First-principles data

1st TS of Si-N scission in SiBN wet etching (etchant HF, water solvent, cluster model Si(NH2)3-NHBH2), 3 further explicit waters, etchant at 1 mol/L, associative path; at this point: Si-F forms by B3LYP-D4/C-PCM => Si–N distance to the leaving group 1.757 Å, abs(ν_imag) 112 1/cm, length of the forming Si–F bond 2.471 Å, ∠(incoming group···central atom–leaving group) 174 deg
the fourth transition state in the aqueous cleavage of the Si-N bond of Si(NH2)2(OH)-NHSiH3 (a cluster model of silicon nitride) by NH3, 3 further explicit waters, etchant at 1 mol/L, associative path; at this point: Si-N breaks by B3LYP-D4/C-PCM => Si–N distance to the leaving group 2.542 Å, abs(ν_imag) 122 1/cm
fifth intermediate in the aqueous cleavage of the Si-N bond of Si(OSiH3)(NH2)2-NHSiH3 (a cluster model of silicon oxynitride) by acid hydrolysis with H3O⁺, 3 further explicit waters, etchant at 1 mol/L, associative path; at this point: adduct by B3LYP-D4/C-PCM => Si–N distance to the leaving group 1.977 Å
fourth transition state in the aqueous cleavage of the Si-N bond of Si(OH)3-NHSiH3 (a cluster model of silicon nitride) by NH3, 3 further explicit waters, etchant at 1 mol/L, associative path; at this point: Si-N breaks by B3LYP-D4/C-PCM => Si–N distance to the leaving group 2.502 Å, abs(ν_imag) 99 1/cm
second transition state in the aqueous cleavage of the Si-N bond of Si(OSi(OH)3)(OH)2-NHSiH3 (a cluster model of nitride with silica on it) by water, 3 further explicit waters, in pure water, associative path; at this point: 2 H transfers by B3LYP-D4/C-PCM => Si–N distance to the leaving group 1.961 Å, abs(ν_imag) 658 1/cm
second intermediate in the H3PO4-assisted hydrolysis of the Si–N bond of Si(NHSiH3)2F-NHSiH3 (silicon nitride cluster model) in aqueous solution, 3 further explicit waters, etchant at 1 mol/L, associative path; at this point: adduct by B3LYP-D4/C-PCM => Si–N distance to the leaving group 1.719 Å, silicon–oxygen distance in the new bond 1.810 Å, angle subtended at the central atom by the added group and the leaving group 89 deg
the third intermediate in the aqueous cleavage of the Si-N bond of Si(NHSiH3)2F-NHSiH3 (a cluster model of silicon nitride) by NH2OH (by its O), 3 further explicit waters, etchant at 1 mol/L, associative path; at this point: adduct by B3LYP-D4/C-PCM => Si–N distance to the leaving group 1.986 Å, silicon–oxygen distance in the new bond 1.702 Å, angle subtended at the central atom by the added group and the leaving group 82 deg
first transition state in the aqueous cleavage of the Si-N bond of Si(OSiH3)3-NHSiH3 (a cluster model of silicon oxynitride) by HF with H3O⁺, 3 further explicit waters, etchant at 1 mol/L, its parts already together, associative path; at this point: Si-F forms and 2 H transfers by B3LYP-D4/C-PCM => Si–N distance to the leaving group 1.852 Å, abs(ν_imag) 209 1/cm, length of the forming Si–F bond 2.339 Å, ∠(incoming group···central atom–leaving group) 179 deg
third transition state in the aqueous cleavage of the Si-N bond of Si(NH2)2(OH)-NHSiH3 (a cluster model of silicon nitride) by acetic acid, 3 further explicit waters, etchant at 1 mol/L, associative path; at this point: H transfer by B3LYP-D4/C-PCM => Si–N distance to the leaving group 1.733 Å, abs(ν_imag) 822 1/cm
first transition state for Si-N bond cleavage in the silicon nitride cluster model Si(OH)2F-NHSiH3 by HF in water, 3 further explicit waters, etchant at 1 mol/L, associative path; at this point: Si-F forms and 2 H transfers by B3LYP-D4/C-PCM => Si–N distance to the leaving group 1.721 Å, abs(ν_imag) 153 1/cm, length of the forming Si–F bond 2.348 Å, ∠(incoming group···central atom–leaving group) 80 deg
the intermediate in the aqueous cleavage of the Si-N bond of Si(OSiH3)2(OH)-NHSiH3 (a cluster model of silicon oxynitride) by HF2⁻, 3 further explicit waters, etchant at 1 mol/L, associative path; at this point: adduct by B3LYP-D4/C-PCM => Si–N distance to the leaving group 1.993 Å, silicon–fluorine distance in the new bond 1.714 Å, angle subtended at the central atom by the added group and the leaving group 175 deg
the first intermediate in the aqueous cleavage of the Si-N bond of Si(NH2)2(OH)-NHSiH3 (a cluster model of silicon nitride) by H3PO4, 3 further explicit waters, etchant at 1 mol/L, associative path; at this point: adduct by B3LYP-D4/C-PCM => Si–N distance to the leaving group 1.731 Å